DFT results

r²SCAN predicts that the (001) surface of TbAl4 [Imma] (ending in 2 Al over TbAl) has a mean in-plane tensile surface stress of 1.9 N/m.
r2SCAN with HSE06 band edges predicts that antisite nitrogen on the gallium sublattice in GaAl3N4 [Pmn2_1] has a no. of unpaired electrons for defect charge +2 of 0.00, a no. of unpaired electrons for defect charge +1 of 1, a no. of unpaired electrons for defect charge 0 of 0.00, a no. of unpaired electrons for defect charge -1 of 1, a no. of unpaired electrons for defect charge -2 of 0.00 and a no. of unpaired electrons for defect charge -3 of 1.
r2SCAN with HSE06 band edges gives a vacancy on the erbium sublattice in ErMoO4Cl [C2/m] (Δμ at the growth limit of lowest defect ΔH_f) (remark: further charges may be stable) an E_f(q = +1, E_F = E_VBM) of 5.60 eV, an E_f(q = -1, E_F = E_VBM) of 6.68 eV, an E_f(q = -2, E_F = E_VBM) of 8.51 eV and an E_f(q = -3, E_F = E_VBM) of 10.76 eV.
HSE gives a substitutional aluminum impurity at the zinc site in Zn4Se3S [R3m] (Wyckoff position 3a (0, 0, 0)) a trap level E_t − E_v (0/+1) of 2.45 eV and a trap depth E_c − E_t (0/+1) of 0.03 eV.